Calculations on indium gallium phosphide (In2Ga3P5) in R3m with GFN1-xTB (tight binding) yield a bulk modulus of 71 GPa. With GFN1-xTB (tight binding), we obtain for a sheet of WSe2 (+3% biaxial strain in its plane) a lowest optical phonon at the zone centre (negative if imaginary) of 174.2 cm⁻¹.